{"compound": "FeReAs", "space_group": "No. 189", "system": "at a pressure of 10 GPa", "method": "DFT (PBE)", "magnetic moment per atom [Bohr magnetons per atom]": 0.09}